Simulation summary

perovskite SrTiO₃ with 1 Sr replaced by La and 1 Ti by Al in a supercell of 4 formula units, (111) film, biaxial strain ε = 0%, minimum-energy configuration among those sampled, P1 by r²SCAN+rVV10 (remark: not checked against measurements; for one orientation of the dopants) → effective CN of La atoms 11.0, maximum La displacement from the ideal position 0.09 angstrom, average Ti bond length 1.948 angstrom, shortest Ti bond length 1.923 angstrom, effective CN of Ti atoms 6, maximum Ti displacement from the ideal position 0.03 angstrom
tetragonal (P42/nmc) HfO2 with La on 3.12% of the cation sites, Al on 3.12% of the cation sites and compensating vacancies on 1.56% of the O sites, stress-free, one quasi-random Hf30LaAlO63 cell by r²SCAN+rVV10 (remark: the tetragonal cell is distorted, and is tetragonal only on average) → average effective coordination number of La 8.9, average bond length of La 2.516 angstrom, average effective coordination number of Hf 6.7, average bond length of Hf 2.134 angstrom, average effective coordination number of Al 4.5, average bond length of Al 1.861 angstrom
La–Al co-doped polar o-phase Hf₀.₅Zr₀.₅O₂ (Pca2_1) with La on 6.25% and Al on 6.25% of cation sites, compensated by vacancies on 3.12% of O sites, no applied stress, one SQS realization with cell contents Hf₁₄Zr₁₄La₂Al₂O₆₂ by r²SCAN+rVV10 (remark: the polar phase is strongly distorted) → average effective coordination number of La 7.2, average bond length of La 2.423 angstrom, average effective coordination number of Hf 6.4, average bond length of Hf 2.121 angstrom, average effective coordination number of Zr 6.3, average bond length of Zr 2.130 angstrom
antipolar orthorhombic Hf₀.₅Zr₀.₅O₂ (space group Pbca) in which lanthanum and aluminum substitute for 3.12% and 3.12% of the cations, respectively, and 1.56% of the oxygen sites are left empty to compensate, no applied stress, one SQS realization with cell contents Hf₁₅Zr₁₅LaAlO₆₃ by r²SCAN+rVV10 → average effective coordination number of La 6.5, average bond length of La 2.428 angstrom, average effective coordination number of Hf 6.7, average bond length of Hf 2.126 angstrom, average effective coordination number of Zr 6.8, average bond length of Zr 2.148 angstrom